{"formula": "hydroxylated monoclinic HfO2(-111), with 2.3 terminal OH and 2.3 bridging OH per nm²", "case": "surface O atom (bonded to 3 Hf, and to Mo of the adsorbate; 1.1 Å below the adsorbate-free surface's top heavy atom) beside intact adsorbed MoO2Cl2, coverage 0.76 per nm²", "xc": "r2SCAN+rVV10", "shortest O–Hf bond length [Å]": 2.27, "largest bond length d(O–Hf) [Å]": 2.33, "O–Mo bond length to the adsorbate [Å]": 2.06}